First-principles data

When CHCHCCHCHCHCCO adsorbed on the Rh (100) facet is calculated with RPBE//rev-vdW-DF2 (remark: the same calculation in rev-vdW-DF2 missed its lab check), the formation energy (against CH4(g), H2O(g) and H2(g)) is 10.17 eV. We ran optB88-vdW//rev-vdW-DF2 on RuH2(PF3)2 adsorbed on RuAl(110) exposing both Al and Ru atoms (remark: the same calculation in rev-vdW-DF2 missed its lab check; a bond is so stretched that an adsorbate may be little more than its pieces; a ligand is bound by another atom than usual) and found that its formation energy (against Ru(s), HF(g), PH3(g) and H2(g)) is -5.84 eV. We ran rev-vdW-DF2 on SiH2Cl adsorbate on tetragonal MoSi2(112) (Si termination) precovered with (CH3)3CN at 2.4 nm⁻² (1.65 nm² cell) (remark: this method missed its lab check on clean surfaces) and found that its formation energy (against SiH4(g), HCl(g) and H2(g)) is -1.34 eV. We ran HISS on the H interstitial near the amorphous Al2O3/bixbyite In2O3(001) interface (1.3 Å into the bixbyite In2O3 from interface 2, bonded to 1 O at charge +1, bonded to 1 In at charge -1, Fermi level at the VBM of bixbyite In2O3, against H2 molecules) (remark: one site in one model; its depth differs with its charge; not checked against measurements) and found that its formation energy (charge -1) is 5.51 eV. When O adatom on Si-terminated IrSi(011) (b < a < c setting) with 2.5 OH nm⁻² preadsorbed (1.57 nm² cell) is calculated with rev-vdW-DF2 (remark: this method missed its lab check on clean surfaces), the formation energy (against H2O(g) and H2(g)) is 0.03 eV and the change in adsorption energy from the clean surface (positive if weaker) is -0.14 eV. We ran RPBE//rev-vdW-DF2 on AlCpI adsorbed on Al-terminated NiAl(100) (remark: the same calculation in rev-vdW-DF2 missed its lab check; an adsorbate's ring lies on the surface, and has nearly left its metal; some starts fell apart, so it may be short-lived) and found that its formation energy (against Al(s), CH4(g), HI(g) and H2(g)) is 4.35 eV. We ran HSE on oxygen vacancy in amorphous mixed In–Zn oxide, metal ratio In:Zn = 2:1 (mean over 4 sites with 4 In around the O site, Fermi level at the conduction band minimum, against ½O2) (remark: a learned potential made the glass; not checked against measurements) and found that its formation energy (charge +2) is 1.64 eV. We ran HSE on oxygen interstitial (O_i) in a-In-Ga-Zn-O with In:Ga:Zn = 5:1:3 (at a site where it rests at charge 0 as a peroxide ion, with O bonded to Zn at 2.03 Å, In at 2.18 Å, In at 2.65 Å, and O bonded to In at 2.10 Å, In at 2.16 Å, Fermi level at the conduction band minimum, against ½O2) (remark: a learned potential made the glass; not checked against measurements, and a related check on crystals missed; one site in one model) and found that its formation energy (charge -2) is -0.33 eV. When SiHOC(CH3)(CHC(CH3)(O)) on Pt(111) is calculated with RPBE//rev-vdW-DF2 (remark: the same calculation in rev-vdW-DF2 missed its lab check), the formation energy (against CH4(g), H2O(g), SiH4(g) and H2(g)) is 4.78 eV. When SiHCl2 on the PF3-modified NiSi2(111) slab (silicon termination, initial PF3 surface density 1.7 per nm²) (1.15 nm² cell) is calculated with rev-vdW-DF2 (remark: this method missed its lab check on clean surfaces; an adsorbed state may be short-lived), the formation energy (against HCl(g), SiH4(g) and H2(g)) is -2.56 eV and the change in adsorption energy from the clean surface (positive if weaker) is -0.14 eV. We ran optB88-vdW//rev-vdW-DF2 on SiH3 adsorbed on Br-precovered (6.5 nm⁻²) Si-terminated NbSi2(10-12) (1.53 nm² cell) (remark: the same calculation in rev-vdW-DF2 missed its lab check on clean surfaces; the surface itself rearranges) and found that its formation energy (against SiH4(g) and H2(g)) is -0.12 eV and its change in adsorption energy from the clean surface (positive if weaker) is 0.73 eV. When C2H5 adsorbed on Ru(0001) precovered with 1.3 dmpd per nm² (1.59 nm² cell, dmpd: 2,4-dimethylpentadienyl) is calculated with rev-vdW-DF2 (remark: this method missed its lab check on clean surfaces), the formation energy (against CH4(g) and H2(g)) is 0.91 eV.